| Formula | Case | Method | Remark | Result |
|---|---|---|---|---|
| a free-standing (001) film of 6 cation layers cut from polar orthorhombic (Pca21) ZrO2 | polar axis c, 1×2 cell, with 2 × (OH⁻ added on the positive face and H⁺ added on the negative face), doped with 1 Mg for Zr and 1 O vacancy per 53 Å² cell, dopants in the outermost cation layer at the polarization's positive face | PBEsol on r2SCAN+rVV10 geometries | not checked against measurements; the doped film is only metastable; includes a lasting rearrangement of the host; sensitive to the arrangement of H | dopant-induced shift in the vacuum-level step ΔE<sub>vac</sub> (P+ surface minus P− surface) -0.28 eV |
| a free-standing (111) film of 6 cation layers cut from polar orthorhombic (Pca21) HfO2 | polar axis c, with 1 × (OH⁻ added on the positive face and H⁺ added on the negative face), doped with 2 Y for Hf and 1 O vacancy per 45 Å² cell, dopants in the outermost cation layer at the polarization's positive face | r2SCAN+rVV10 | not checked against measurements; includes a lasting rearrangement of the host; sensitive to the arrangement of H | dopant-induced shift in the vacuum-level step ΔE<sub>vac</sub> (P+ surface minus P− surface) -0.92 eV |
| polar o-phase (Pca21) HfO<sub>2</sub> (111) film with 6 layers of metal ions and vacuum on both sides | polar axis: c, cell: 1x2 (90 Å²), adsorbates per cell: 2 each of OH⁻ (positive face) and H⁺ (negative face), dopants per cell: 2 La on Hf sites (middle layers), O vacancies per cell: 1 | r2SCAN+rVV10 | not checked against measurements; sensitive to the arrangement of H; its sign can depend on which middle layer the dopants took | dopant-induced shift in the vacuum-level step ΔE<sub>vac</sub> (P+ surface minus P− surface) -0.98 eV |
| a free-standing (001) film of 6 cation layers cut from monoclinic (P21/c) Hf0.5Zr0.5O2 | Hf and Zr in alternate planes, 2×1 cell, bare, doped with 1 Ca for Hf and 1 O vacancy per 53 Å² cell, dopants in the middle layers | LDA on r2SCAN+rVV10 geometries | not checked against measurements; its sign can depend on which middle layer the dopants took | doping-induced shift in the vacuum-level offset (high-E<sub>vac</sub> side minus low-E<sub>vac</sub> side, as assigned before doping) 0.32 eV |
| polar o-phase (Pca21) Hf<sub>0.5</sub>Zr<sub>0.5</sub>O<sub>2</sub> (001) film with 6 layers of metal ions and vacuum on both sides | polar along c, Hf and Zr alternating plane by plane, 1×2 supercell, 2 OH⁻ added to the positive end and 2 H⁺ added to the negative end of the polarization, 2 Sm replacing Hf and 1 missing O per 53 Å² cell, dopants placed in the middle layers | LDA on r2SCAN+rVV10 geometries | not checked against measurements; the doped film is only metastable; includes a rearrangement of a face; sensitive to the arrangement of H; its sign can depend on which middle layer the dopants took | dopant-induced shift in the vacuum-level step ΔE<sub>vac</sub> (P+ surface minus P− surface) -1.10 eV |
| a free-standing (0001) film of 7 cation layers cut from wurtzite (P63mc) AlN | 2×2 cell, with 3 × (OH⁻ added on the positive face and H⁺ added on the negative face), doped with 1 Lu for Al per 33 Å² cell, dopants in the outermost cation layer at the polarization's negative face | r2SCAN+rVV10 | not checked against measurements; sensitive to the arrangement of H | dopant-induced shift in the vacuum-level step ΔE<sub>vac</sub> (P+ surface minus P− surface) -0.32 eV |
| polar o-phase (Pca21) Hf<sub>0.5</sub>Zr<sub>0.5</sub>O<sub>2</sub> (100) film with 6 layers of metal ions and vacuum on both sides | P along the c axis, layer-ordered Hf/Zr with one cation species per plane, (1×2) in-plane cell, bare surfaces, 1 Zn on Hf sites and 1 O vacancy per 51 Å², dopants at the film centre | r2SCAN+rVV10 | not checked against measurements; the doped film is only metastable; includes a rearrangement of a face; its sign can depend on which middle layer the dopants took | doping-induced shift in the vacuum-level offset (high-E<sub>vac</sub> side minus low-E<sub>vac</sub> side, as assigned before doping) 0.07 eV |
| freestanding ZnO thin film with (0001) orientation and 7 cation layers derived from the wurtzite structure (P63mc) | 2×2 supercell, 2 × (OH⁻ on the +P face, H⁺ on the −P face), 1 Be_Zn per 36 Å² cell in the middle layers | LDA on r2SCAN+rVV10 geometries | not checked against measurements; sensitive to the arrangement of H; its sign can depend on which middle layer the dopants took | dopant-induced shift in the vacuum-level step ΔE<sub>vac</sub> (P+ surface minus P− surface) 0.16 eV |
| polar o-phase (Pca21) HfO<sub>2</sub> (010) film with 6 layers of metal ions and vacuum on both sides | polar axis c, 2×1 cell, bare, doped with 2 N for O and 1 O vacancy per 53 Å² cell, dopants in the middle layers | r2SCAN+rVV10 | not checked against measurements; the doped film is only metastable; includes a rearrangement of a face; its sign can depend on which middle layer the dopants took | doping-induced shift in the vacuum-level offset (high-E<sub>vac</sub> side minus low-E<sub>vac</sub> side, as assigned before doping) -0.02 eV |
| a free-standing (0001) film of 7 cation layers cut from wurtzite (P63mc) ZnO | 2×2 cell, with 2 × (OH⁻ added on the positive face and H⁺ added on the negative face), doped with 1 Ca for Zn per 36 Å² cell, dopants in the outermost cation layer at the polarization's negative face | PBEsol on r2SCAN+rVV10 geometries | not checked against measurements; sensitive to the arrangement of H | dopant-induced shift in the vacuum-level step ΔE<sub>vac</sub> (P+ surface minus P− surface) 0.04 eV |
| freestanding (001)-oriented monoclinic Hf<sub>0.5</sub>Zr<sub>0.5</sub>O<sub>2</sub> (P21/c) thin film with a thickness of 6 cation layers | Hf and Zr in alternate planes, 2×1 cell, bare, doped with 1 Ce for Hf per 53 Å² cell, dopants in the middle layers | PBEsol on r2SCAN+rVV10 geometries | not checked against measurements; its sign can depend on which middle layer the dopants took | doping-induced shift in the vacuum-level offset (high-E<sub>vac</sub> side minus low-E<sub>vac</sub> side, as assigned before doping) 0.01 eV |
| a free-standing (0001) film of 7 cation layers cut from wurtzite (P63mc) AlN | 2×2 cell, with 3 × (OH⁻ added on the positive face and H⁺ added on the negative face), doped with 1 La for Al per 33 Å² cell, dopants in the outermost cation layer at the polarization's negative face | PBEsol on r2SCAN+rVV10 geometries | not checked against measurements; includes a lasting rearrangement of the host; sensitive to the arrangement of H | dopant-induced shift in the vacuum-level step ΔE<sub>vac</sub> (P+ surface minus P− surface) 1.73 eV |
| polar o-phase (Pca21) ZrO<sub>2</sub> (001) film with 6 layers of metal ions and vacuum on both sides | polarization along c, 1×2 surface cell, positive and negative polar surfaces bearing 2 OH⁻ and 2 H⁺ respectively, Zn-doped (1 on Zr sites, with 1 O vacancy, per 53 Å² cell), dopants in the surface cation layer on the negative side | PBEsol on r2SCAN+rVV10 geometries | not checked against measurements; sensitive to the arrangement of H | dopant-induced shift in the vacuum-level step ΔE<sub>vac</sub> (P+ surface minus P− surface) -0.88 eV |
| polar o-phase (Pca21) ZrO<sub>2</sub> (001) film with 6 layers of metal ions and vacuum on both sides | polar axis [001], 1×2 slab with 2 OH⁻ added to the positively poled face and 2 H⁺ to the negatively poled face, 2 Zr replaced by Lu and 1 O removed per 53 Å² cell, Lu in the outermost cation layer of the positively poled face | r2SCAN on r2SCAN+rVV10 geometries | not checked against measurements; sensitive to the arrangement of H | dopant-induced shift in the vacuum-level step ΔE<sub>vac</sub> (P+ surface minus P− surface) 0.59 eV |
| freestanding HfO<sub>2</sub> membrane with (101) faces and 6 cation layers, derived from the tetragonal P42/nmc polymorph | indexed on a 3.6 × 3.6 × 5.2 Å cell, with 2 H2O taken up on each face, doped with 1 Ti for Hf per 45 Å² cell, dopants in the middle layers | r2SCAN on r2SCAN+rVV10 geometries | not checked against measurements; sensitive to the arrangement of H; its sign can depend on which middle layer the dopants took | doping-induced shift in the vacuum-level offset (high-E<sub>vac</sub> side minus low-E<sub>vac</sub> side, as assigned before doping) -0.35 eV |
| freestanding Hf<sub>0.5</sub>Zr<sub>0.5</sub>O<sub>2</sub> membrane with (101) faces and 6 cation layers, derived from the tetragonal P42/nmc polymorph | indexed on a 3.6 × 3.6 × 5.2 Å cell, Hf and Zr in alternate planes, with 2 H2O taken up on each face, doped with 2 Gd for Hf and 1 O vacancy per 45 Å² cell, dopants in the outermost cation layer at the face with the higher vacuum level before doping | PBEsol on r2SCAN+rVV10 geometries | not checked against measurements; sensitive to the arrangement of H | doping-induced shift in the vacuum-level offset (high-E<sub>vac</sub> side minus low-E<sub>vac</sub> side, as assigned before doping) -1.54 eV |
| a free-standing (001) film of 6 cation layers cut from polar orthorhombic (Pca21) HfO2 | polar axis c, 1×2 cell, with 2 × (OH⁻ added on the positive face and H⁺ added on the negative face), doped with 1 Mg for Hf and 1 O vacancy per 52 Å² cell, dopants in the middle layers | LDA on r2SCAN+rVV10 geometries | not checked against measurements; the doped film is only metastable; includes a lasting rearrangement of the host; includes a rearrangement of a face; sensitive to the arrangement of H; its sign can depend on which middle layer the dopants took | dopant-induced shift in the vacuum-level step ΔE<sub>vac</sub> (P+ surface minus P− surface) -1.27 eV |
| a free-standing (001) film of 6 cation layers cut from monoclinic (P21/c) Hf0.5Zr0.5O2 | Hf and Zr in alternate planes, 2×1 cell, bare, doped with 2 Y for Hf and 1 O vacancy per 53 Å² cell, dopants in the middle layers | r2SCAN on r2SCAN+rVV10 geometries | not checked against measurements; its sign can depend on which middle layer the dopants took | doping-induced shift in the vacuum-level offset (high-E<sub>vac</sub> side minus low-E<sub>vac</sub> side, as assigned before doping) 0.14 eV |